the breakup of surface-bound HCOOH into adsorbed HCO and OH fragments on the (111) face of iridium already carrying 2.9 CH2CHCH2 per square nanometer (supercell area of 1.03 nm²) was studied in optB88-vdW//rev-vdW-DF2 (remark: the same calculation in rev-vdW-DF2 missed its lab check on clean surfaces' barriers), where its Ea from the adsorbed reactant equals 0.39 eV, its ETS − E(separately adsorbed products) equals 0.38 eV and its ΔEa,app (covered − clean), with gas-phase reference states equals 0.07 eV. A Zn atom (bonded to 4 O at 1.96 to 2.01 Å) (the higher in coupling of 2 such) in amorphous In-Zn mixed oxide with a molar In-to-Zn ratio of 1:2 (non-defective cell, melt-quench realization 6) was studied in HSE06 on r2SCAN geometries (remark: such values missed their lab check; a learned potential made the glass), where its ⁶⁷Zn quadrupole coupling C_Q (eQV_zz/h) equals 33.2 MHz.